Formula	Space group	Theory	Calculated band gap [eV]
hexagonal LiTaO$_{2}$	P6$_{3}$/mmc, No. 194	TPSS	1.93